Calculated properties

Crystal; Space group; Theory; Result
Mg3CuAg2; P4/mmm; PET-MAD-S 1.6 (machine-learned potential); "shear modulus (Hill average) 30.87 GPa; Young's modulus (Hill average) 80.78 GPa; elastic constant C11 88.11 GPa; elastic constant C12 61.04 GPa; elastic constant C13 62.63 GPa; elastic constant C33 83.83 GPa"
orthorhombic Sr₄SiGeO₈; F222; rigid-ion Morse (force field); "shear modulus (Hill average) 25.93 GPa; Young's modulus (Hill average) 68.98 GPa; highest zone-centre vibration of the computed cell 880.0 cm⁻¹; Poisson's ratio (Hill average) 0.330; longitudinal speed of sound in a polycrystal 4.905 km/s; transverse speed of sound in a polycrystal 2.469 km/s"
monoclinic CuInAg; P2₁/m; MACE-MPA-0 (machine-learned potential); "shear modulus (Hill average) 17.07 GPa; Young's modulus (Hill average) 47.68 GPa; Poisson's ratio (Hill average) 0.397; longitudinal speed of sound in a polycrystal 3.314 km/s; transverse speed of sound in a polycrystal 1.371 km/s; elastic Debye temperature 178.1 K"
MgCdO2; R3m; SevenNet-0 (machine-learned potential); "shear modulus (Hill average) 27.98 GPa; Young's modulus (Hill average) 76.47 GPa; energy relative to the R-3m structure 42.24 meV/atom; Poisson's ratio (Hill average) 0.366; longitudinal speed of sound in a polycrystal 5.259 km/s; transverse speed of sound in a polycrystal 2.416 km/s"
orthorhombic MgZn₃S₃Te; Pmn2₁; MACE-MPA-0 (machine-learned potential); "shear modulus (Hill average) 24.25 GPa; Young's modulus (Hill average) 63.76 GPa; Poisson's ratio (Hill average) 0.314; longitudinal speed of sound in a polycrystal 4.739 km/s; transverse speed of sound in a polycrystal 2.466 km/s; elastic Debye temperature 288.4 K"
monoclinic BaSr₅Ga₆; Cm; PET-OMAD-S (machine-learned potential); "shear modulus (Hill average) 26.20 GPa; Young's modulus (Hill average) 58.91 GPa; highest zone-centre vibration of the computed cell 232.4 cm⁻¹; energy of mixing from BaGa and SrGa in the R-3m structure 0.250 meV/atom; Poisson's ratio (Hill average) 0.124; longitudinal speed of sound in a polycrystal 3.897 km/s"
tetragonal Au₂CdSiTe₄; I-42m; PBEsol; "shear modulus (Hill average) 16.26 GPa; Young's modulus (Hill average) 44.39 GPa; elastic constant C11 69.04 GPa; elastic constant C12 48.29 GPa; elastic constant C13 48.22 GPa; elastic constant C33 64.38 GPa"
orthorhombic AuP; Imma; PBEsol; "shear modulus (Hill average) 28.65 GPa; Young's modulus (Hill average) 74.15 GPa; Poisson's ratio (Hill average) 0.294; longitudinal speed of sound in a polycrystal 3.235 km/s; transverse speed of sound in a polycrystal 1.747 km/s; elastic Debye temperature 213.3 K"
tetragonal YTiN; P4/nmm; MACE-MPA-0 (machine-learned potential); "shear modulus (Hill average) 76.47 GPa; Young's modulus (Hill average) 193.5 GPa; elastic constant C11 219.4 GPa; elastic constant C12 101.0 GPa; elastic constant C13 93.83 GPa; elastic constant C33 219.0 GPa"
orthorhombic Nb₃W₅; Pmm2; PET-OMAD-S (machine-learned potential); "shear modulus (Hill average) 92.68 GPa; Young's modulus (Hill average) 246.8 GPa; Poisson's ratio (Hill average) 0.332; longitudinal speed of sound in a polycrystal 4.957 km/s; transverse speed of sound in a polycrystal 2.488 km/s; elastic Debye temperature 325.6 K"
rhombohedral Ga₅NP₄; R3m; PBEsol; "shear modulus (Hill average) 50.66 GPa; Young's modulus (Hill average) 128.5 GPa; elastic constant C11 160.5 GPa; elastic constant C12 62.40 GPa; elastic constant C13 47.40 GPa; elastic constant C33 195.9 GPa"
Ti6SiSn2; P-62m; PET-MAD-S 1.6 (machine-learned potential); "shear modulus (Hill average) 46.25 GPa; Young's modulus (Hill average) 121.7 GPa; elastic constant C11 183.3 GPa; elastic constant C12 76.25 GPa; elastic constant C13 96.40 GPa; elastic constant C33 113.0 GPa"
CsNbO3; P4mm; MACE-MPA-0 (machine-learned potential); "shear modulus (Hill average) 19.67 GPa; Young's modulus (Hill average) 52.93 GPa; elastic constant C11 96.83 GPa; elastic constant C12 86.39 GPa; elastic constant C13 35.91 GPa; elastic constant C33 57.08 GPa"
orthorhombic Zr₃Ti₅N₄; Imm2; PET-OMat-S (machine-learned potential); "shear modulus (Hill average) 71.25 GPa; Young's modulus (Hill average) 189.1 GPa; highest zone-centre vibration of the computed cell 584.7 cm⁻¹; energy of mixing from Zr2N and Ti2N in the P42/mnm structure 39.04 meV/atom; Poisson's ratio (Hill average) 0.327; longitudinal speed of sound in a polycrystal 6.990 km/s"
trigonal MgHg₂SeTe₂; P3m1; PBEsol; "shear modulus (Hill average) 12.46 GPa; Young's modulus (Hill average) 34.00 GPa; elastic constant C11 63.49 GPa; elastic constant C12 33.82 GPa; elastic constant C13 29.06 GPa; elastic constant C33 66.15 GPa"
rhombohedral Cs₂AuBr; R3m; PBEsol; "shear modulus (Hill average) 4.58 GPa; Young's modulus (Hill average) 12.09 GPa; elastic constant C11 14.74 GPa; elastic constant C12 8.54 GPa; elastic constant C13 8.66 GPa"
PbZn3TeS3; Pm; PBEsol; "shear modulus (Hill average) 17.29 GPa; Young's modulus (Hill average) 46.68 GPa; highest zone-centre vibration of the computed cell 316.4 cm⁻¹; Poisson's ratio (Hill average) 0.350; longitudinal speed of sound in a polycrystal 3.692 km/s; transverse speed of sound in a polycrystal 1.773 km/s"
cubic KTaF₆; Fm-3m; SevenNet-l3i5 (machine-learned potential); "shear modulus (Hill average) 4.75 GPa; Young's modulus (Hill average) 13.02 GPa; elastic constant C11 39.82 GPa; elastic constant C12 5.01 GPa; elastic constant C44 1.16 GPa; Poisson's ratio (Hill average) 0.369"
MgBeZn2S4; R3m; PET-OMAD-S (machine-learned potential); "shear modulus (Hill average) 31.11 GPa; Young's modulus (Hill average) 81.67 GPa; elastic constant C11 118.8 GPa; elastic constant C12 50.21 GPa; elastic constant C13 42.89 GPa; elastic constant C33 145.3 GPa"
trigonal CsNaAg₂Se₂; P-3m1; PET-MAD-S 1.6 (machine-learned potential); "shear modulus (Hill average) 15.11 GPa; Young's modulus (Hill average) 39.00 GPa; elastic constant C11 71.68 GPa; elastic constant C12 30.31 GPa; elastic constant C13 18.99 GPa; elastic constant C33 30.83 GPa"
tetragonal Sc₂HfAlN; P4/mmm; MACE-MPA-0 (machine-learned potential); "shear modulus (Hill average) 82.45 GPa; Young's modulus (Hill average) 202.0 GPa; elastic constant C11 203.8 GPa; elastic constant C12 73.11 GPa; elastic constant C13 72.86 GPa; elastic constant C33 264.4 GPa"
orthorhombic TiNbW₂N₄; Amm2; PET-OMAD-S (machine-learned potential); "shear modulus (Hill average) 199.6 GPa; Young's modulus (Hill average) 496.1 GPa; Poisson's ratio (Hill average) 0.243; longitudinal speed of sound in a polycrystal 7.094 km/s; transverse speed of sound in a polycrystal 4.136 km/s; elastic Debye temperature 633.1 K"
cubic Y₄SbAs₃; Pm-3m; PET-OMAD-S (machine-learned potential); "shear modulus (Hill average) 41.78 GPa; Young's modulus (Hill average) 103.4 GPa; highest zone-centre vibration of the computed cell 217.6 cm⁻¹; energy of mixing from YSb and YAs in the Fm-3m structure 43.79 meV/atom; Poisson's ratio (Hill average) 0.237; longitudinal speed of sound in a polycrystal 4.566 km/s"
hexagonal KBC; P-6m2; r2SCAN; "shear modulus (Hill average) 101.5 GPa; Young's modulus (Hill average) 240.3 GPa; elastic constant C11 395.1 GPa; elastic constant C12 68.11 GPa; elastic constant C13 -1.76 GPa"
tetragonal Hf₃TiGa₄Sb₄; I4mm; PET-OMat-S (machine-learned potential); "shear modulus (Hill average) 35.01 GPa; Young's modulus (Hill average) 92.01 GPa; highest zone-centre vibration of the computed cell 204.6 cm⁻¹; energy of mixing from TiGaSb and HfGaSb in the P4/nmm structure 8.841 meV/atom; Poisson's ratio (Hill average) 0.314; longitudinal speed of sound in a polycrystal 3.825 km/s"
monoclinic Ca₆Se₃O₂; C2/m; PBEsol; "shear modulus (Hill average) 26.00 GPa; Young's modulus (Hill average) 66.81 GPa; Poisson's ratio (Hill average) 0.285; longitudinal speed of sound in a polycrystal 4.977 km/s; transverse speed of sound in a polycrystal 2.730 km/s; elastic Debye temperature 323.2 K"
tetragonal YBiV₂O₈; I-4m2; r2SCAN; "shear modulus (Hill average) 44.90 GPa; Young's modulus (Hill average) 121.0 GPa; highest zone-centre vibration of the computed cell 893.9 cm⁻¹; energy of mixing from BiVO4 and YVO4 in the I41/amd structure 4.89 meV/atom; Poisson's ratio (Hill average) 0.348; longitudinal speed of sound in a polycrystal 6.045 km/s"
Ga6SbAs5; Cm; PET-OMAD-S (machine-learned potential); "shear modulus (Hill average) 29.89 GPa; Young's modulus (Hill average) 76.18 GPa; highest zone-centre vibration of the computed cell 257.7 cm⁻¹; energy of mixing from GaSb and GaAs in the R-3m structure 7.713 meV/atom; Poisson's ratio (Hill average) 0.274; Vickers hardness (empirical estimate) 4.514 GPa"
tetragonal TiIr₄Al₅; P4/mmm; MACE-MPA-0 (machine-learned potential); "shear modulus (Hill average) 93.46 GPa; Young's modulus (Hill average) 244.2 GPa; elastic constant C11 344.6 GPa; elastic constant C12 150.9 GPa; elastic constant C13 174.1 GPa; elastic constant C33 234.8 GPa"
rhombohedral LiAlSnPbO₆; R3; SevenNet-l3i5 (machine-learned potential); "shear modulus (Hill average) 64.56 GPa; Young's modulus (Hill average) 161.4 GPa; elastic constant C11 225.8 GPa; elastic constant C12 86.07 GPa; elastic constant C13 50.91 GPa; elastic constant C33 163.7 GPa"
trigonal BaSr₂As₂; P-3m1; r2SCAN; "shear modulus (Hill average) 16.60 GPa; Young's modulus (Hill average) 42.51 GPa; elastic constant C11 59.47 GPa; elastic constant C12 28.14 GPa; elastic constant C13 24.52 GPa; elastic constant C33 32.95 GPa"
rhombohedral SnHgSe₂; R3m; PBEsol; "shear modulus (Hill average) 10.64 GPa; Young's modulus (Hill average) 30.10 GPa; elastic constant C11 81.67 GPa; elastic constant C12 40.30 GPa; elastic constant C13 44.76 GPa; elastic constant C33 112.0 GPa"